Relaxed structures from a DFT study of these cases:
- an N dangling bond (backed by two Si) with added F near the interface of Si3N4 on the polar faces of GaN
- an N dangling bond (backed by two Si) near the interface of Si3N4 on the polar faces of GaN

They can include metastable forms and reference structures, such as a clean host or a free molecule. Learned potentials proposed many of the starting structures, and made any amorphous part.

A periodic cell (FGa75H20N146Si50, charge +1, net moment 1 μB), relaxed in r2SCAN:
292
Lattice="11.4786 0 0 -0.4415 11.4701 0 -0.2932 -0.2245 23.9293" pbc="T T T"
H 7.23 10.249 0.017
N 10.167 1.2 0.467
N 9.169 4.35 0.731
N 1.68 0.391 0.839
N 6.985 1.929 0.804
N 3.852 2.692 0.846
N 6.144 4.954 0.79
N -0.052 6.515 0.804
N 10.525 9.579 0.827
N 4.296 11.048 0.752
N 0.761 3.527 0.891
N 3.03 5.745 0.887
N 5.246 8.045 0.897
N 2.139 8.802 0.879
N 8.288 7.324 0.968
N 7.408 10.365 1.005
Ga 8.724 2.449 1.282
Ga 9.225 10.933 1.328
Ga 6.52 0.235 1.448
Ga 3.369 0.869 1.445
Ga 0.406 1.635 1.388
Ga 5.695 3.139 1.433
Ga 4.734 6.229 1.424
Ga 0.825 10.147 1.411
Ga 2.586 4.048 1.501
Ga 10.914 4.768 1.546
Ga 7.845 5.528 1.51
Ga 1.767 6.984 1.461
Ga 10.092 7.819 1.474
Ga 3.896 9.307 1.494
Ga 6.974 8.583 1.574
N 8.779 2.477 3.294
N 9.202 10.914 3.309
N 6.516 0.17 3.4
N 3.462 0.924 3.399
N 0.346 1.711 3.359
N 5.644 3.237 3.386
N 2.559 3.974 3.436
N 10.945 4.78 3.437
N 7.863 5.524 3.421
N 4.798 6.291 3.394
N 1.677 7.059 3.416
N 10.079 7.827 3.399
N 3.891 9.342 3.414
N 0.797 10.099 3.383
N 6.981 8.589 3.476
Ga 1.674 0.425 4.003
Ga 10.077 1.211 4.009
Ga 6.995 1.966 3.976
Ga 3.892 2.705 4.043
Ga 0.798 3.469 4.045
Ga 9.181 4.231 4.039
Ga 6.083 5.007 4.041
Ga 3.016 5.776 4.02
Ga 2.107 8.844 4.045
Ga 10.514 9.637 4.013
Ga 7.437 10.405 4.016
Ga -0.073 6.57 4.067
Ga 8.318 7.314 4.062
Ga 5.206 8.062 4.067
Ga 4.328 11.134 4.06
N 6.986 1.973 5.943
N 1.672 0.446 5.971
N 10.074 1.213 5.97
N 3.886 2.729 5.99
N 0.795 3.493 5.989
N 9.187 4.26 5.977
N 6.092 5.021 5.979
N 3.005 5.789 5.975
N -0.088 6.569 6.003
N 8.314 7.333 5.992
N 5.203 8.083 6
N 2.111 8.865 5.989
N 10.509 9.642 5.963
N 7.432 10.404 5.966
N 4.323 11.148 6.003
Ga 6.537 0.198 6.608
Ga 3.429 0.954 6.63
Ga 0.361 1.714 6.64
Ga 8.739 2.475 6.605
Ga 5.654 3.232 6.605
Ga 2.563 4.008 6.622
Ga 10.96 4.772 6.614
Ga 7.856 5.542 6.589
Ga 4.765 6.291 6.617
Ga 1.695 7.075 6.609
Ga 10.078 7.871 6.618
Ga 6.975 8.62 6.59
Ga 3.876 9.362 6.621
Ga 0.791 10.144 6.633
Ga 9.191 10.904 6.622
N 7.85 5.569 8.521
N 1.697 7.09 8.547
N 6.967 8.633 8.53
N 6.522 0.198 8.57
N 3.424 0.97 8.583
N 0.366 1.726 8.608
N 8.732 2.496 8.553
N 5.645 3.241 8.556
N 2.558 4.019 8.577
N 10.969 4.789 8.562
N 4.766 6.292 8.561
N 10.081 7.908 8.564
N 3.872 9.36 8.559
N 0.796 10.154 8.601
N 9.185 10.913 8.578
Ga 9.177 4.303 9.13
Ga -0.078 6.606 9.135
Ga 8.303 7.362 9.123
Ga 5.209 8.085 9.149
Ga 10.062 1.23 9.199
Ga 6.967 1.983 9.197
Ga 3.878 2.751 9.224
Ga 0.812 3.513 9.247
Ga 6.1 5.021 9.171
Ga 2.992 5.803 9.206
Ga 2.112 8.864 9.218
Ga 7.416 10.401 9.193
Ga 4.293 11.145 9.176
Ga 1.687 0.45 9.287
Ga 10.521 9.688 9.276
N 8.305 7.398 11.037
N 10.037 1.259 11.135
N 9.165 4.356 11.051
N 6.108 5.003 11.125
N -0.087 6.654 11.053
N 5.216 8.059 11.087
N 4.248 11.11 11.113
N 6.963 1.978 11.167
N 3.876 2.769 11.18
N 0.803 3.539 11.245
N 2.982 5.817 11.152
N 2.122 8.851 11.173
N 7.4 10.407 11.163
N 1.698 0.453 11.271
N 10.528 9.765 11.301
Ga 10.932 4.881 11.628
Ga 6.447 0.172 11.706
Ga 8.748 2.579 11.688
Ga 7.841 5.642 11.705
Ga 4.768 6.269 11.722
Ga 10.057 7.923 11.698
Ga 6.962 8.605 11.711
Ga 3.906 9.301 11.737
Ga 0.322 1.726 11.85
Ga 5.643 3.239 11.786
Ga 1.65 7.07 11.796
Ga 3.471 0.982 11.865
Ga 2.582 4.065 11.91
Ga 9.102 11.016 11.855
Ga 0.897 10.127 11.975
H 0.162 1.522 13.386
N 6.06 0.008 13.536
H 3.79 1.167 13.458
N 8.919 2.975 13.539
N 10.753 5.234 13.55
N 8.042 5.806 13.623
N 4.971 6.131 13.631
N 9.951 7.866 13.593
N 6.938 8.307 13.614
N 1.366 7.179 13.719
N 4.031 8.714 13.748
N 2.935 4.278 13.785
N 8.997 0.02 13.908
N 5.551 3.175 13.894
N 1.537 9.882 13.916
H -0.051 4.578 13.974
H 6.525 3.417 14.112
Si 9.114 4.602 14.054
Si 8.368 7.445 14.132
H 4.245 9.66 14.104
Si -0.266 6.874 14.196
Si 5.457 7.634 14.217
H 0.382 2.692 14.391
Si 4.523 4.676 14.378
Si 2.34 8.403 14.436
H 9.293 10.997 14.464
Si 5.55 1.353 14.551
Si 6.933 11.197 14.579
Si 8.794 1.731 14.686
N 0.496 3.423 15.101
Si 2.133 3.896 15.221
Si 0.859 10.702 15.18
N 7.216 1.389 15.255
N 1.487 0.905 15.472
N 9.153 4.35 15.723
N 10.646 10.696 15.653
N 8.451 7.883 15.842
N 4.635 0.51 15.912
N 10.039 1.847 15.902
N 3.349 2.795 15.872
N -0.457 6.783 15.923
N 6.588 10.198 15.895
N 5.661 7.659 15.964
Si 10.553 3.463 16.123
N 4.662 4.907 16.142
N 2.762 8.154 16.146
Si -0.132 0.855 16.272
Si 2.982 1.234 16.297
H 9.012 5.148 16.326
N 1.908 5.259 16.315
Si 7.037 8.626 16.433
N 1.295 10.185 16.812
Si 9.805 7.617 16.861
Si 4.309 8.005 16.878
Si 5.322 10.944 16.88
H 6.393 2.144 17.039
Si 4.5 3.393 17.024
Si 0.415 5.705 16.992
Si 3.347 5.398 17.193
Si -0.357 10.246 17.267
Si 2.562 9.405 17.47
N 4.293 9.659 17.476
N 11.039 4.194 17.561
N 5.674 2.405 17.723
N 2.536 1.437 17.945
H 6.83 6.139 17.881
N 10.382 8.918 17.925
N -0.141 0.353 17.988
N 6.925 0.18 18.138
N 9.434 6.473 18.071
N 7.182 8.846 18.13
N 3.447 4.068 18.244
N 3.695 6.79 18.213
H 1.976 0.701 18.348
N 0.633 6.706 18.364
H 8.8 2.088 18.627
Si 7.981 6.006 18.799
Si 7.469 10.436 18.851
Si 2.62 2.799 18.995
Si 10.038 3.882 19.001
Si 5.967 1.301 19.121
Si 2.078 7.238 19.052
N 2.176 8.949 19.136
N 9.663 2.199 19.157
N 8.35 4.405 19.255
Si 10.654 6.544 19.302
Si 10.424 0.691 19.453
N 9.075 10.661 19.509
Si 6.689 8.222 19.698
Si 10.23 9.278 19.659
N 5.012 -0.016 19.904
N 1.241 3.086 20.03
N 10.824 5.015 20.038
Si 4.651 6.318 20.019
N 3.799 2.366 20.145
N 5.646 4.89 20.144
N 7.643 6.929 20.237
N 5.085 7.978 20.199
N 2.075 6.025 20.328
N 6.726 9.854 20.293
N 6.427 2.449 20.358
Si 7.203 3.973 20.428
N 10.12 7.733 20.376
N 2.181 0.337 20.508
Si 1.786 10.052 20.519
N 0.081 9.872 20.572
Si 0.879 4.692 20.695
Si 3.807 0.781 20.773
Si 4.937 3.396 20.755
N 3.272 5.682 20.842
Si 4.88 9.821 20.758
Si 1.159 1.608 21.096
H -0.276 10.645 21.145
N 11.033 0.923 21.171
Si 8.82 7.398 21.486
N 3.218 9.849 21.582
Si 7.337 10.141 21.911
N 8.399 0.322 22.146
N 7.417 4.226 22.176
N 8.304 8.797 22.272
N 4.621 3.59 22.432
N 0.652 4.902 22.414
N 5.586 10.172 22.373
N 4.092 0.922 22.458
H 7.594 0.859 22.489
Si 9.843 1.247 22.535
N 9.5 6.022 22.476
F 0.34 7.563 22.514
N 1.709 2.35 22.562
N 10.154 3.018 22.553
H 5.595 6.069 22.566
Si 8.975 4.345 22.893
Si 4.081 10.809 22.932
Si 5.859 4.667 22.979
Si -0.331 6.2 22.997
Si 3.473 2.404 23.052
Si 0.392 3.359 23.106
H 10.17 9.305 23.735
H 4.993 7.869 23.807
H 1.869 8.557 23.789
H 7.983 7.208 23.883

A periodic cell (FGa75H20N146Si50, charge +2), relaxed in r2SCAN:
292
Lattice="11.4786 0 0 -0.4415 11.4701 0 -0.2932 -0.2245 23.9293" pbc="T T T"
H 7.246 10.29 0.021
N 10.159 1.223 0.445
N 0.032 6.606 0.58
N 9.183 4.397 0.691
N 6.989 1.962 0.804
N 3.84 2.711 0.844
N 0.757 3.556 0.846
N 6.13 4.977 0.767
N 2.171 8.851 0.846
N 10.53 9.632 0.802
N 4.297 11.086 0.778
N 1.682 0.435 0.905
N 3.051 5.768 0.916
N 8.303 7.349 0.928
N 5.263 8.075 0.892
N 7.413 10.398 1.01
Ga 8.737 2.493 1.259
Ga 9.226 10.964 1.327
Ga 0.375 1.686 1.381
Ga 5.693 3.173 1.42
Ga 10.943 4.861 1.443
Ga 4.771 6.265 1.423
Ga 1.77 7.039 1.395
Ga 10.127 7.837 1.364
Ga 0.831 10.155 1.393
Ga 6.529 0.263 1.452
Ga 3.396 0.901 1.471
Ga 2.572 4.056 1.482
Ga 7.848 5.557 1.468
Ga 3.919 9.334 1.5
Ga 6.999 8.61 1.563
N 0.353 1.736 3.345
N 8.793 2.5 3.269
N 10.105 7.842 3.319
N 9.216 10.935 3.302
N 6.531 0.194 3.4
N 3.471 0.945 3.41
N 5.653 3.256 3.373
N 2.568 4 3.414
N 10.965 4.824 3.354
N 7.873 5.545 3.384
N 4.809 6.312 3.383
N 1.693 7.084 3.362
N 3.91 9.362 3.415
N 0.814 10.123 3.362
N 7 8.607 3.464
Ga 1.679 0.447 4.002
Ga 10.084 1.23 4.001
Ga 7.012 1.99 3.968
Ga 3.903 2.731 4.038
Ga 0.798 3.505 4.013
Ga 9.205 4.262 3.992
Ga 6.102 5.026 4.026
Ga 3.024 5.803 4.001
Ga -0.058 6.597 4.027
Ga 8.349 7.331 4.024
Ga 2.124 8.863 4.029
Ga 10.525 9.644 3.981
Ga 7.453 10.422 4.011
Ga 5.229 8.082 4.063
Ga 4.346 11.152 4.063
N 7.006 1.985 5.934
N 9.213 4.271 5.938
N 10.529 9.646 5.937
N 1.687 0.455 5.966
N 10.092 1.222 5.959
N 3.9 2.74 5.982
N 0.81 3.506 5.961
N 6.112 5.03 5.964
N 3.021 5.801 5.955
N -0.066 6.579 5.968
N 8.342 7.342 5.96
N 5.224 8.091 5.992
N 2.128 8.873 5.973
N 7.452 10.412 5.959
N 4.341 11.158 6.002
Ga 6.559 0.206 6.602
Ga 3.445 0.962 6.627
Ga 0.378 1.728 6.631
Ga 8.762 2.49 6.591
Ga 5.673 3.241 6.596
Ga 2.575 4.021 6.608
Ga 10.977 4.786 6.595
Ga 7.883 5.551 6.566
Ga 4.783 6.298 6.605
Ga 1.71 7.083 6.599
Ga 10.101 7.876 6.603
Ga 7.003 8.622 6.577
Ga 3.893 9.368 6.614
Ga 0.807 10.149 6.626
Ga 9.214 10.909 6.611
N 8.758 2.494 8.541
N 5.665 3.235 8.547
N 10.993 4.788 8.546
N 7.879 5.564 8.502
N 1.718 7.086 8.54
N 6.996 8.625 8.52
N 6.547 0.193 8.562
N 3.445 0.967 8.582
N 0.39 1.726 8.602
N 2.577 4.017 8.566
N 4.787 6.287 8.551
N 10.109 7.903 8.551
N 3.892 9.356 8.553
N 0.817 10.149 8.596
N 9.215 10.909 8.57
Ga 9.204 4.298 9.124
Ga -0.055 6.6 9.136
Ga 8.334 7.354 9.117
Ga 5.235 8.082 9.137
Ga 10.086 1.226 9.196
Ga 6.994 1.976 9.186
Ga 3.897 2.749 9.216
Ga 0.831 3.512 9.242
Ga 6.128 5.016 9.153
Ga 3.013 5.799 9.198
Ga 2.134 8.858 9.218
Ga 7.445 10.395 9.181
Ga 4.319 11.14 9.172
Ga 1.707 0.443 9.286
Ga 10.544 9.679 9.278
N 9.198 4.339 11.05
N 8.345 7.377 11.034
N 10.067 1.244 11.137
N 6.143 4.985 11.109
N -0.059 6.635 11.058
N 5.246 8.045 11.076
N 4.277 11.093 11.111
N 6.993 1.958 11.157
N 3.898 2.757 11.181
N 0.83 3.528 11.246
N 3.008 5.799 11.154
N 2.146 8.83 11.178
N 7.433 10.392 11.15
N 1.722 0.432 11.278
N 10.555 9.742 11.315
Ga 10.958 4.867 11.644
Ga 6.481 0.149 11.701
Ga 8.774 2.563 11.691
Ga 7.874 5.622 11.701
Ga 4.803 6.251 11.696
Ga 10.091 7.899 11.721
Ga 6.999 8.589 11.694
Ga 3.932 9.281 11.737
Ga 5.675 3.218 11.764
Ga 1.674 7.051 11.803
Ga 3.497 0.961 11.86
Ga 0.349 1.713 11.858
Ga 2.605 4.048 11.907
Ga 9.129 11 11.858
Ga 0.925 10.104 11.992
H 0.205 1.539 13.399
N 6.107 -0.028 13.536
H 3.821 1.136 13.452
N 8.932 2.953 13.546
N 10.784 5.198 13.579
N 8.072 5.778 13.626
N 5.013 6.097 13.605
N 9.993 7.81 13.624
N 6.979 8.285 13.589
N 1.408 7.109 13.739
N 4.058 8.673 13.739
N 2.969 4.276 13.82
N 9.029 -0.008 13.923
N 5.585 3.132 13.873
H -0.028 4.53 13.993
N 1.561 9.797 13.952
H 6.563 3.369 14.084
Si 9.141 4.57 14.077
Si 8.393 7.42 14.142
H 4.264 9.614 14.113
Si 5.495 7.616 14.192
Si -0.223 6.826 14.258
Si 4.594 4.64 14.371
Si 5.597 1.313 14.541
H 0.447 2.677 14.45
Si 2.388 8.33 14.469
H 9.33 10.965 14.47
Si 6.967 11.16 14.604
Si 8.83 1.709 14.697
N 0.544 3.413 15.159
Si 0.886 10.592 15.237
N 7.249 1.36 15.262
Si 2.154 3.931 15.29
N 1.523 0.801 15.49
N 9.194 4.335 15.748
N 10.665 10.647 15.659
N 8.462 7.844 15.849
N 4.656 0.475 15.892
N 10.089 1.843 15.897
N 3.34 2.763 15.863
N 5.696 7.639 15.905
N 6.594 10.167 15.92
N -0.388 6.78 16.008
N 4.723 4.83 16.101
Si 10.598 3.464 16.176
N 2.815 8.037 16.165
Si -0.114 0.807 16.261
Si 3.017 1.173 16.261
H 9.026 5.127 16.354
N 1.959 5.273 16.411
Si 7.04 8.581 16.44
Si 9.799 7.574 16.882
Si 4.387 7.923 16.904
N 1.28 10.024 16.879
Si 5.288 10.878 16.902
Si 4.544 3.346 16.991
H 6.422 2.059 17.061
Si 3.456 5.4 17.216
Si 0.49 5.755 17.152
Si -0.373 10.2 17.285
N 4.247 9.59 17.494
N 11.074 4.211 17.618
Si 2.517 9.181 17.572
N 5.684 2.341 17.714
N 2.581 1.355 17.914
H 6.814 6.042 17.857
N 10.284 8.908 17.902
N -0.145 0.325 17.979
N 9.404 6.437 18.095
N 4.068 6.702 18.113
N 6.855 0.12 18.166
N 3.494 4.002 18.204
N 7.081 8.762 18.152
H 1.936 0.657 18.262
N 0.6 6.768 18.582
H 8.753 2.132 18.673
Si 7.938 5.988 18.804
Si 2.672 2.722 18.944
Si 7.373 10.359 18.876
N 9.659 2.198 19.132
Si 10.07 3.878 19.061
Si 5.914 1.265 19.155
N 8.368 4.423 19.347
N 2.17 8.856 19.301
Si 10.376 0.668 19.416
Si 10.571 6.513 19.376
N 8.982 10.66 19.485
Si 10.116 9.28 19.597
Si 6.523 8.125 19.728
Si 4.289 6.291 19.841
Si 1.619 7.312 19.886
N 4.99 -0.072 19.953
N 1.313 3.024 19.986
N 3.84 2.291 20.101
N 10.947 4.982 20.076
N 5.429 4.909 20.17
N 2.535 5.89 20.283
N 7.54 6.875 20.255
N 9.965 7.771 20.349
N 4.914 7.919 20.281
N 6.648 9.756 20.319
N 6.408 2.478 20.359
Si 7.132 4.034 20.447
N 0.016 9.949 20.366
N 2.164 0.331 20.512
Si 1.739 10.076 20.533
Si 1.126 4.651 20.624
Si 3.794 0.739 20.801
Si 4.901 3.372 20.754
Si 4.792 9.73 20.808
H -0.371 10.638 21.022
N 10.994 0.918 21.142
Si 1.131 1.581 21.066
Si 8.732 7.385 21.489
N 0.85 7.317 21.704
N 3.141 9.873 21.656
Si 7.267 10.095 21.92
N 8.361 0.287 22.142
N 7.367 4.3 22.181
N 0.776 4.806 22.336
N 8.213 8.751 22.326
N 4.513 3.635 22.412
N 9.564 6.019 22.377
F 0.132 8.493 22.359
N 5.533 10.14 22.406
H 7.56 0.828 22.488
N 4.093 0.936 22.477
Si 9.805 1.246 22.501
N 10.122 3.023 22.522
N 1.673 2.272 22.559
H 5.493 6.117 22.567
Si -0.167 6.204 22.717
Si 8.972 4.386 22.849
Si 5.788 4.721 22.949
Si 4.052 10.816 22.959
Si 3.436 2.397 23.054
Si 0.373 3.327 23.055
H 10.181 9.377 23.71
H 7.955 7.278 23.847
H 5.011 7.907 23.801
H 1.915 8.626 23.754

A periodic cell (FGa75H20N146Si50, charge +2), relaxed in r2SCAN:
292
Lattice="11.4786 0 0 -0.4415 11.4701 0 -0.2932 -0.2245 23.9293" pbc="T T T"
H 7.232 10.255 0.019
N 10.164 1.202 0.468
N 9.164 4.353 0.728
N 1.678 0.397 0.832
N 6.982 1.934 0.794
N 3.85 2.699 0.844
N 6.141 4.961 0.783
N -0.054 6.522 0.805
N 10.525 9.584 0.828
N 4.293 11.055 0.754
N 0.757 3.53 0.901
N 3.027 5.752 0.868
N 5.244 8.052 0.897
N 2.137 8.808 0.88
N 8.287 7.331 0.968
N 7.407 10.37 1.007
Ga 8.718 2.452 1.292
Ga 9.223 10.934 1.339
Ga 0.404 1.632 1.401
Ga 5.696 3.143 1.438
Ga 4.73 6.237 1.427
Ga 0.825 10.154 1.418
Ga 6.521 0.242 1.455
Ga 3.364 0.875 1.453
Ga 2.587 4.058 1.506
Ga 7.842 5.536 1.512
Ga 1.768 6.992 1.466
Ga 10.088 7.828 1.482
Ga 3.894 9.312 1.5
Ga 10.908 4.773 1.554
Ga 6.972 8.589 1.58
N 8.778 2.481 3.295
N 9.202 10.918 3.313
N 6.516 0.176 3.402
N 3.461 0.93 3.401
N 0.345 1.714 3.363
N 5.644 3.242 3.385
N 2.559 3.982 3.436
N 10.943 4.786 3.44
N 7.862 5.53 3.42
N 4.795 6.296 3.392
N 1.678 7.063 3.416
N 10.079 7.833 3.402
N 3.89 9.348 3.416
N 0.797 10.105 3.386
N 6.98 8.594 3.479
Ga 1.674 0.429 4.012
Ga 10.076 1.215 4.015
Ga 6.994 1.971 3.983
Ga 3.892 2.711 4.046
Ga 0.798 3.474 4.049
Ga 9.179 4.236 4.044
Ga 6.082 5.013 4.044
Ga 3.016 5.782 4.029
Ga 2.107 8.85 4.05
Ga 10.515 9.642 4.019
Ga 7.437 10.41 4.022
Ga -0.073 6.575 4.072
Ga 8.318 7.319 4.067
Ga 5.206 8.067 4.071
Ga 4.328 11.139 4.064
N 6.987 1.978 5.946
N 1.674 0.451 5.976
N 10.075 1.218 5.974
N 3.887 2.734 5.992
N 0.797 3.498 5.991
N 9.188 4.265 5.979
N 6.093 5.026 5.98
N 3.006 5.794 5.979
N -0.086 6.574 6.005
N 8.316 7.338 5.995
N 5.204 8.088 6.002
N 2.112 8.87 5.992
N 10.511 9.647 5.967
N 7.433 10.408 5.97
N 4.324 11.153 6.006
Ga 6.539 0.202 6.61
Ga 3.431 0.959 6.633
Ga 0.363 1.72 6.643
Ga 8.74 2.48 6.609
Ga 5.656 3.238 6.608
Ga 2.564 4.013 6.625
Ga 10.961 4.777 6.617
Ga 7.857 5.547 6.593
Ga 4.767 6.296 6.62
Ga 1.696 7.08 6.613
Ga 10.08 7.875 6.622
Ga 6.977 8.623 6.593
Ga 3.877 9.367 6.623
Ga 0.793 10.149 6.638
Ga 9.192 10.909 6.625
N 7.853 5.573 8.525
N 6.97 8.636 8.533
N 6.525 0.202 8.572
N 3.427 0.976 8.586
N 0.369 1.731 8.612
N 8.735 2.5 8.557
N 5.648 3.245 8.559
N 2.56 4.023 8.581
N 10.972 4.793 8.566
N 4.769 6.297 8.564
N 1.699 7.094 8.551
N 10.084 7.912 8.567
N 3.875 9.364 8.562
N 0.8 10.16 8.607
N 9.189 10.918 8.581
Ga 9.18 4.307 9.132
Ga -0.075 6.61 9.138
Ga 8.307 7.366 9.126
Ga 10.065 1.234 9.199
Ga 6.97 1.986 9.198
Ga 3.882 2.756 9.223
Ga 0.813 3.518 9.247
Ga 6.103 5.026 9.171
Ga 2.995 5.808 9.206
Ga 5.213 8.089 9.15
Ga 2.116 8.867 9.219
Ga 7.42 10.404 9.191
Ga 4.297 11.15 9.173
Ga 1.691 0.456 9.288
Ga 10.524 9.691 9.276
N 8.312 7.402 11.043
N 10.042 1.263 11.136
N 9.169 4.36 11.056
N 6.112 5.009 11.126
N -0.083 6.658 11.058
N 5.222 8.063 11.092
N 4.252 11.114 11.114
N 6.967 1.979 11.172
N 3.882 2.774 11.184
N 0.806 3.543 11.248
N 2.986 5.82 11.154
N 2.126 8.854 11.176
N 7.406 10.409 11.161
N 1.707 0.46 11.283
N 10.533 9.769 11.304
Ga 10.935 4.886 11.628
Ga 6.455 0.17 11.701
Ga 8.752 2.582 11.689
Ga 7.845 5.646 11.703
Ga 4.771 6.272 11.718
Ga 10.063 7.927 11.702
Ga 6.969 8.61 11.71
Ga 3.91 9.305 11.733
Ga 5.652 3.246 11.783
Ga 1.655 7.073 11.794
Ga 9.106 11.019 11.848
Ga 3.484 0.988 11.851
Ga 0.323 1.732 11.852
Ga 2.583 4.068 11.903
Ga 0.9 10.131 11.969
H 0.157 1.529 13.389
N 6.057 -0.021 13.53
H 3.872 1.196 13.472
N 8.92 2.976 13.543
N 10.756 5.238 13.556
N 8.044 5.81 13.626
N 4.97 6.131 13.633
N 9.96 7.868 13.603
N 6.945 8.311 13.619
N 1.375 7.178 13.725
N 2.939 4.266 13.784
N 4.036 8.713 13.755
N 8.994 0.021 13.907
N 5.554 3.18 13.893
N 1.544 9.886 13.917
H -0.049 4.578 13.972
H 6.527 3.413 14.12
Si 9.114 4.603 14.052
Si 8.376 7.446 14.131
H 4.255 9.664 14.096
Si -0.257 6.874 14.199
Si 5.463 7.633 14.21
H 0.373 2.689 14.382
Si 4.528 4.671 14.368
Si 2.344 8.407 14.43
Si 5.518 1.337 14.515
H 9.288 10.995 14.458
Si 6.931 11.193 14.572
Si 8.78 1.728 14.683
N 0.492 3.416 15.099
N 7.197 1.383 15.241
Si 2.128 3.886 15.21
Si 0.855 10.706 15.172
N 1.476 0.909 15.47
N 9.154 4.353 15.723
N 10.645 10.685 15.663
N 8.46 7.882 15.848
N 4.626 0.505 15.911
N 10.026 1.841 15.908
N 3.338 2.796 15.889
N -0.439 6.787 15.94
N 6.598 10.199 15.898
N 5.671 7.654 15.962
Si 10.547 3.454 16.113
N 4.662 4.903 16.144
N 2.764 8.155 16.157
Si -0.144 0.849 16.272
Si 2.974 1.227 16.295
H 9.019 5.155 16.322
N 1.903 5.255 16.304
Si 7.044 8.626 16.43
N 1.306 10.202 16.807
Si 9.814 7.617 16.861
Si 4.323 8.024 16.86
Si 5.334 10.956 16.868
H 6.382 2.144 17.03
Si 4.499 3.39 17.025
Si 0.413 5.682 16.988
Si 3.341 5.395 17.168
Si -0.343 10.242 17.272
Si 2.583 9.436 17.448
N 4.309 9.665 17.474
N 11.036 4.181 17.559
N 5.67 2.403 17.725
N 2.526 1.433 17.946
H 6.833 6.148 17.869
N 10.427 8.895 17.939
N -0.142 0.345 17.995
N 6.932 0.179 18.14
N 9.447 6.469 18.072
N 7.18 8.836 18.134
N 3.699 6.782 18.215
H 1.948 0.705 18.341
N 3.432 4.08 18.251
N 0.678 6.63 18.411
H 8.796 2.056 18.602
Si 7.983 6.005 18.788
Si 7.465 10.425 18.852
Si 2.608 2.792 18.991
Si 10.011 3.861 18.977
Si 2.096 7.303 19.009
Si 5.972 1.295 19.115
N 2.176 8.984 19.121
N 9.646 2.181 19.152
N 8.333 4.394 19.227
Si 10.645 6.53 19.314
Si 10.417 0.677 19.458
N 9.073 10.641 19.51
Si 6.682 8.212 19.702
Si 10.234 9.268 19.665
N 5.005 -0.011 19.897
Si 4.692 6.301 19.904
N 1.222 3.072 20.027
N 10.782 4.992 20.039
N 3.787 2.37 20.141
N 5.641 4.873 20.115
N 7.643 6.918 20.231
N 5.071 7.945 20.195
N 6.709 9.844 20.292
N 6.425 2.438 20.36
Si 7.205 3.962 20.418
N 2.11 6.011 20.356
N 10.124 7.721 20.384
N 2.175 0.342 20.51
Si 1.783 10.067 20.527
N 3.23 5.541 20.644
N 0.084 9.861 20.583
Si 0.793 4.618 20.723
Si 3.803 0.786 20.771
Si 4.942 3.375 20.755
Si 4.876 9.845 20.758
Si 1.146 1.592 21.11
N 11.023 0.913 21.175
H -0.281 10.621 21.168
Si 8.814 7.388 21.49
N 3.215 9.854 21.574
Si 7.331 10.137 21.913
N 8.392 0.315 22.147
N 7.41 4.232 22.162
N 8.295 8.79 22.262
N 4.602 3.61 22.419
N 0.641 4.891 22.418
N 5.579 10.176 22.37
H 7.59 0.846 22.511
N 4.093 0.93 22.453
Si 9.834 1.238 22.548
N 9.498 6.017 22.474
H 5.579 6.069 22.543
F 0.37 7.53 22.483
N 1.702 2.351 22.562
N 10.15 3.015 22.552
Si 8.967 4.341 22.896
Si 4.081 10.819 22.941
Si 5.853 4.673 22.978
Si -0.34 6.2 23.008
Si 3.467 2.407 23.057
Si 0.381 3.345 23.127
H 10.171 9.313 23.737
H 4.994 7.879 23.808
H 1.867 8.567 23.79
H 7.979 7.219 23.884
